r²SCAN+rVV10 predicts that polar orthorhombic Hf0.25Zr0.75O2 (space group 29) with cation-site La at 6.25% and compensating O vacancies on 1.56% of the O sublattice (unstressed, disorder represented by a single Zr23Hf7La2O63 quasirandom cell) (remark: not checked against measurements) has a mean optical dielectric constant of 4.94.
r²SCAN gives monoclinic HfO2, space group P21/c, doped with holmium (18.8% of cation sites) and containing 4.69% compensating oxygen vacancies (unstressed, disorder represented by a single Hf26Ho6O61 quasirandom cell) (remark: not checked against measurements) a mean optical dielectric constant of 4.38.
r²SCAN+rVV10 predicts that the tetragonal polymorph of HfO2 (P42/nmc) with 9.38% of its cation sites taken by Al and 9.38% by P (unstressed, disorder represented by a single Hf26Al3P3O64 quasirandom cell) (remark: not checked against measurements; the tetragonal cell is distorted, and is tetragonal only on average; the cell is held, and may deform if free) has a mean optical dielectric constant of 4.43.
DFT-LDA predicts that monoclinic (P21/c) HfO2 with Se on 6.25% of the anion sites (no applied stress or strain, modeled with a Hf32O60Se4 cell) (remark: not checked against measurements) has a mean optical dielectric constant of 5.59.
DFT-LDA gives germanium and titanium co-doped ZrO2, monoclinic P21/c polymorph, 6.25% and 6.25% of cation sites respectively (unstressed, disorder represented by a single Zr28Ge2Ti2O64 quasirandom cell) (remark: not checked against measurements) a mean optical dielectric constant of 5.40.
DFT-LDA predicts that polar Pca2₁ Hf0.5Zr0.5O2 with cation-site fractions of 6.25% Ga and 6.25% P (unstressed, disorder represented by a single Hf14Zr14Ga2P2O64 quasirandom cell) (remark: not checked against measurements) has a mean optical dielectric constant of 5.13.
r²SCAN+rVV10 predicts that polar Pca2₁ Hf0.5Zr0.5O2 with cation-site fractions of 3.12% Ba and 6.25% Ta (unstressed, disorder represented by a single Zr15Hf14Ta2BaO64 quasirandom cell) (remark: not checked against measurements) has a mean optical dielectric constant of 4.95.
DFT-LDA predicts that ZrO2 in the monoclinic P21/c phase, Y substituting on 3.12% of cation sites and H on 1.56% of anion sites (unstressed, disorder represented by a single Zr31YO63H quasirandom cell) (remark: not checked against measurements) has a mean optical dielectric constant of 5.27.
HSE predicts that t-phase (P42/nmc) ZrO2 with Mg dopants on 3.12% of cation sites and both compensating (1.56%) and uncompensated (3.12%) vacancies on the O sublattice (unstressed, disorder represented by a single Zr31MgO61 quasirandom cell) (remark: not checked against measurements) has a mean optical dielectric constant of 5.02.
DFT-LDA gives polar Pca2₁ Hf0.5Zr0.5O2 with cation-site fractions of 12.5% La and 6.25% Mo (unstressed, disorder represented by a single Hf13Zr13La4Mo2O64 quasirandom cell) (remark: not checked against measurements) a mean optical dielectric constant of 5.52.
HSE predicts that the P42/nmc polymorph of ZrO2 with an overall cation-site Al occupancy of 12.5%, a compensating O-site vacancy fraction of 3.12% and the dopants ordered to fill contiguous cation planes one at a time, perpendicular to the polar polymorph's c axis (no applied stress or strain, modeled with a Zr28Al4O62 cell) (remark: not checked against measurements; the tetragonal cell is distorted, and is tetragonal only on average; the cell is held, and may deform if free) has a mean optical dielectric constant of 4.41.
HSE gives monoclinic (P21/c) HfO2 with Al on 6.25% of the cation sites, Gd on 6.25% of the cation sites and compensating vacancies on 3.12% of the O sites (stress-free, one quasi-random Hf28Al2Gd2O62 cell) (remark: not checked against measurements) a mean optical dielectric constant of 4.12.
DFT-LDA gives polar Pca2₁ ZrO2 with cation-site fractions of 3.12% Al and 3.12% V (unstressed, disorder represented by a single Zr30AlVO64 quasirandom cell) (remark: not checked against measurements) a mean optical dielectric constant of 5.59.
r²SCAN predicts that polar orthorhombic (Pca21) Hf0.5Zr0.5O2 with Sc on 12.5% of the cation sites and W on 6.25% of the cation sites (stress-free, one quasi-random Hf13Zr13Sc4W2O64 cell) (remark: not checked against measurements) has a mean optical dielectric constant of 4.96.
GGA-PBEsol gives monoclinic (P21/c) HfO2 with Y on 6.25% of the cation sites and P on 6.25% of the cation sites (stress-free, one quasi-random Hf28Y2P2O64 cell) (remark: not checked against measurements) a mean optical dielectric constant of 4.75.
r²SCAN+rVV10 gives monoclinic (P21/c) Hf0.25Zr0.75O2 with Si on 6.25% of the cation sites (stress-free, one quasi-random Zr23Hf7Si2O64 cell) (remark: not checked against measurements) a mean optical dielectric constant of 4.68.